At the r²SCAN+rVV10 level, the reaction Si-O + HBr → Si-Br + H-O of one molecule with one Si-O bond in amorphous silicon oxycarbide with 9% C and no H (modelled as Si42C10O64) (at one 1.68 Å bond picked for a low transition state, with the attacked Si bonded to 3 O and 1 C, and the leaving O to 2 Si at an angle of 125° to the bond) (remark: this method missed its lab check on reaction energies; the glass is a bond-switching model) shows a reaction energy (from the free gas and the empty glass, negative if favourable) of -0.94 eV. At the HSE06-D3(BJ)//r²SCAN+rVV10 level, the reaction CH3* + H* → CH4(g) (recombinative desorption) at two neighbouring rebonded atoms at a step's foot (Ge-CH3 and Ge-H) on otherwise uncovered (2×1) Si(001) with SB steps in the rebonded configuration (4.73 nm² cell) (remark: not checked against measurements; a structure isn't fully relaxed; other bonds change too; the steps were kept buckled, though a level form with spins is lower in some methods) shows a reaction energy (to the separated products) of 1.09 eV and a desorption energy of the gaseous product of 0.01 eV. According to r²SCAN+rVV10//rev-vdW-DF2, the dissociation of adsorbed O$_{2}$ into 2 O adatoms on Rh(211) at a Cp coverage of 1.7 nm⁻² (1.78 nm² cell) (remark: not checked against measurements; it may split as it lands; the search may have missed a lower arrangement of the layer; the slab's lower magnetic state isn't used) has a reaction energy (each species adsorbed separately) of -2.58 eV. According to optB88-vdW//rev-vdW-DF2, HCOOH* decomposition to CHOH* + O* over Ir(211) in the presence of coadsorbed ethylcyclopentadienyl (EtCp) at 1.6 nm⁻² (1.82 nm² cell) (remark: not checked against measurements) has a reaction energy (each species adsorbed separately) of -0.68 eV. At the rev-vdW-DF2 level, CH$_{3}$CH$_{2}$I* dissociation to CH$_{2}$CH$_{2}$I* and H* on the Mo(110) surface at a Cp precoverage of 2.3 nm⁻² (1.75 nm² cell) (remark: not checked against measurements; an adsorbed state may be short-lived) shows a reaction energy (each species adsorbed separately) of 0.09 eV. At the HSE06-D3(BJ)//r²SCAN+rVV10 level, the reaction SiH2Cl* → SiH2* + Cl* (decomposition of an adsorbed fragment; the group's Cl moves to a surface Ge atom that is three or more bonds from its site, and its Si atom bonds to a surface Ge atom that is two bonds from its site) at the two atoms of one dimer (Ge-SiH2Cl and Ge-Cl) on otherwise clean Ge(001)-2×1 at ε∥ = +1.5% (2.64 nm² cell) (remark: not checked against measurements; a state with two lone dangling bonds may have a lower, spin-polarized form) shows a reaction energy of 0.46 eV. According to RPBE//rev-vdW-DF2, acac(ads) → CH$_{3}$CCHC(CH$_{3}$)O(ads) + O(ads) on Al-terminated NiAl(100) (acac: acetylacetonate) (remark: not checked against measurements) has a reaction energy (each species adsorbed separately) of -1.25 eV. According to optB88-vdW//rev-vdW-DF2, PF$_{3}$(ads) → PF$_{2}$(ads) + F(ads) on Al-terminated Ni$_{2}$Al$_{3}$(10$\bar{1}$1) (remark: not checked against measurements; an adsorbate has partly split) has a reaction energy (each species adsorbed separately) of -0.78 eV. According to RPBE//rev-vdW-DF2, the reaction HfCpN* → Hf(Cp)* + N* on Hf/N-terminated HfN(100) (remark: this method puts whole depositions too far uphill) has a reaction energy (each species adsorbed separately) of 2.14 eV. According to RPBE//rev-vdW-DF2, the AlH(CH$_{3}$)$_{2}$* → Al(CH$_{3}$)$_{2}$* + H* step on a θ-CuAl$_{2}$(101) slab with mixed Al/Cu termination (remark: this method puts whole depositions too far uphill) has a reaction energy (each species adsorbed separately) of -0.16 eV. At the optB88-vdW//rev-vdW-DF2 level, Cl loss from adsorbed cyclo[CH(SiCl$_{2}$)CHCHCHCH] to give adsorbed cyclo[CH(SiCl)CHCHCHCH] and adsorbed Cl on Sc/Si-terminated ScSi(010) (axes ordered c < a < b) (remark: not checked against measurements) shows a reaction energy (each species adsorbed separately) of -0.24 eV. At the RPBE//rev-vdW-DF2 level, the reaction H$_{2}$* → 2 H* on Al-terminated RuAl(100) precovered with 14.9 Al per nm² (1.07 nm² cell) (remark: not checked against measurements; the layer is metastable) shows a reaction energy (each species adsorbed separately) of -0.10 eV. At the rev-vdW-DF2 level, the elementary step SiH$_{2}$I$_{2}$* → SiH$_{2}$I* + I* on NbSi$_{2}$(10$\bar{1}$2) (Si termination) with N(CH$_{3}$)$_{2}$ pre-adsorbed at 3.9 per nm² (1.53 nm² cell) (remark: not checked against measurements; an adsorbed state may be short-lived; it may split as it lands; the layer rearranges into a higher form than its reference, and a lower one may exist) shows a reaction energy (each species adsorbed separately) of -1.08 eV. At the RPBE//rev-vdW-DF2 level, the reaction cyclo[C(CH3)(NCH3)N(CH3)Si]* → SiC(CH3)(NCH3)2* on Co(0001) (remark: not checked against measurements) shows a reaction energy (each species adsorbed separately) of 0.65 eV. At the r²SCAN+rVV10//rev-vdW-DF2 level, SiH$_{2}$Cl$_{2}$* dissociation into SiHCl$_{2}$* and H* on Si-terminated Mo$_{3}$Si(110) with 5.9 preadsorbed I atoms per nm² (1.35 nm² cell) (remark: not checked against measurements; an adsorbed state may be short-lived) shows a reaction energy (each species adsorbed separately) of 1.04 eV. According to r²SCAN+rVV10, the reaction Si-O + HCl → Si-Cl + H-O of one molecule with one Si-O bond in amorphous SiOₓ with x = 1.5 (modelled as Si44O66) (at one 1.63 Å bond picked as typical, with the attacked Si bonded to 3 O and 1 Si, and the leaving O to 2 Si at an angle of 146° to the bond) (remark: this method missed its lab check on reaction energies; the glass is a bond-switching model; the attacked bond doesn't fully break) has a reaction energy (from the free gas and the empty glass, negative if favourable) of 1.08 eV. According to optB88-vdW//rev-vdW-DF2, the reaction TaCp(NH)* + H* → Ta(NH)* + CpH* on N-terminated ε-TaN(10-11) (remark: this method puts whole depositions too far uphill) has a reaction energy (each species adsorbed separately) of 1.40 eV. According to RPBE//rev-vdW-DF2, AlClI$_{3}$* dissociating to AlI$_{3}$* + Cl* on Al/Cu-terminated η2-CuAl(001) (b < c < a) (remark: this method puts whole depositions too far uphill) has a reaction energy (each species adsorbed separately) of -0.31 eV. At the rev-vdW-DF2//r²SCAN+rVV10 level, the etch step (*NH)(*O)SiF2 + HF(g) + HF(g) → (*NH)SiF3 + *OH + HF(g) (HF breaking the Si-O back bond, with a second HF as the proton's relay; once the site has reacted with 1 HF) on amorphous Si$_{2}$N$_{2}$O surface bearing 1.7 NH$_{2}$ groups, 3.4 OH groups and 3.4 NH groups per square nanometer (at the Si that starts bonded to F at 1.58, F at 1.60, O at 1.62 and N at 1.68 Å, whose 1.62 Å bond breaks, 1.18 nm² cell) (remark: not checked against measurements; one patch of a glass that a learned potential made; one site of one small amorphous model; the surface is metastable, as it has a lower form) shows a reaction energy (from the separated reactants to the separated products, at the best site found) of -0.73 eV. According to ωB97M-V//r²SCAN+rVV10, the ligand transfer F* + AlCl(CH3)2 → Cl* + AlF(CH3)2, which hands Cl to a top Ga atom (originally bonded to 5 F; already with 2 Cl in place of as many F) on 5-coordinated surface site of GaF$_{3}$ (01$\bar{1}$2) (2.01 nm² cell) (remark: not checked against measurements; other bonds change too; the ligand ends on another atom) has a reaction energy (from the separated reactants to the separated products) of -0.59 eV. At the rev-vdW-DF2 level, CH$_{3}$OH* dissociation to CH$_{3}$O* and H* on the Ru(10$\bar{1}$5) surface at a Cp precoverage of 1.8 nm⁻² (1.69 nm² cell) (remark: not checked against measurements) shows a reaction energy (each species adsorbed separately) of -0.92 eV. At the rev-vdW-DF2//r²SCAN+rVV10 level, the ligand transfer Cl* + Hacac → acac* + HCl, which hands acac to a top Ga atom (originally bonded to 3 N and 2 Cl) on 3/4-ML Cl-covered GaN(0001) (ML = one Cl per top Ga) (1.05 nm² cell) (remark: not checked against measurements; other bonds change too; the polar slab has an unscreened field) shows a reaction energy (from the separated reactants to the separated products) of 0.15 eV and a reaction energy (from the separated reactants to the adsorbed products, before desorption) of 0.56 eV. At the r²SCAN+rVV10 level, the ligand transfer F* + HCl → Cl* + HF, which hands Cl to a top Y atom (originally bonded to 3 O and 3 F) on fluorinated (111) facet of bixbyite Y$_{2}$O$_{3}$ carrying 3.1 F per square nanometre (1.94 nm² cell) (remark: not checked against measurements; the ligand ends on another atom) shows a reaction energy (from the separated reactants to the separated products) of -0.40 eV. According to HSE06-D3(BJ)//r²SCAN+rVV10 with a ωB97M-V cluster correction, the etch step (*N)2(*NH)GeF + HCl(g) → (*N)2GeClF···*NH2 (HCl adding across the Ge-N back bond (to *NH); Ge in place of the reacting Si atom) on β-Si3N4(0001) with 6.0 NH2 and 6.0 NH per nm² (1.50 nm² cell) (remark: not checked against measurements) has a reaction energy (from the separated reactants to the product) of -0.03 eV.